First-principles data

MgP2N4 (I-4), temperature: 300 | Boltzmann equation in PET-MAD, on a structure that the potential relaxed and DFT didn't | share of the lattice thermal conductivity that is tunnelling between modes at 300 K by the Boltzmann equation in a learned potential 1.00 % | share of the heat-carrying phonons' scattering that is by four-phonon collisions at 300 K by the Boltzmann equation in a learned potential 5.0 % | free path beyond which half of the heat is carried at 300 K by the Boltzmann equation in a learned potential 132.7 nm | lattice thermal conductivity along a at 300 K by the Boltzmann equation in a learned potential 28.52 W/(m K) | lattice thermal conductivity along b at 300 K by the Boltzmann equation in a learned potential 28.52 W/(m K) | lattice thermal conductivity along c at 300 K by the Boltzmann equation in a learned potential 27.86 W/(m K)
LaPaO4 (R-3m), temperature: 300 | Boltzmann equation in PET-MAD, on a structure that the potential relaxed and DFT didn't | share of the lattice thermal conductivity that is tunnelling between modes at 300 K by the Boltzmann equation in a learned potential 8.99 % | share of the heat-carrying phonons' scattering that is by four-phonon collisions at 300 K by the Boltzmann equation in a learned potential 6.6 % | free path beyond which half of the heat is carried at 300 K by the Boltzmann equation in a learned potential 12.7 nm | lattice thermal conductivity along a at 300 K by the Boltzmann equation in a learned potential 4.41 W/(m K) | lattice thermal conductivity along b at 300 K by the Boltzmann equation in a learned potential 4.41 W/(m K) | lattice thermal conductivity along c at 300 K by the Boltzmann equation in a learned potential 6.41 W/(m K)
ScOH (F-43m), temperature: 300 | Boltzmann equation in PET-MAD, on a structure that the potential relaxed and DFT didn't | share of the lattice thermal conductivity that is tunnelling between modes at 300 K by the Boltzmann equation in a learned potential 0.93 % | share of the heat-carrying phonons' scattering that is by four-phonon collisions at 300 K by the Boltzmann equation in a learned potential 7.3 % | free path beyond which half of the heat is carried at 300 K by the Boltzmann equation in a learned potential 22.0 nm | lattice thermal conductivity along a at 300 K by the Boltzmann equation in a learned potential 21.26 W/(m K) | lattice thermal conductivity along b at 300 K by the Boltzmann equation in a learned potential 21.26 W/(m K) | lattice thermal conductivity along c at 300 K by the Boltzmann equation in a learned potential 21.26 W/(m K)
ZnV2O4 (Fd-3m), temperature: 300 | Boltzmann equation in PET-OMat, on a structure that the potential relaxed and DFT didn't | share of the lattice thermal conductivity that is tunnelling between modes at 300 K by the Boltzmann equation in a learned potential 4.25 % | share of the heat-carrying phonons' scattering that is by four-phonon collisions at 300 K by the Boltzmann equation in a learned potential 4.3 % | free path beyond which half of the heat is carried at 300 K by the Boltzmann equation in a learned potential 67.2 nm | lattice thermal conductivity along a at 300 K by the Boltzmann equation in a learned potential 17.39 W/(m K) | lattice thermal conductivity along b at 300 K by the Boltzmann equation in a learned potential 17.39 W/(m K) | lattice thermal conductivity along c at 300 K by the Boltzmann equation in a learned potential 17.39 W/(m K)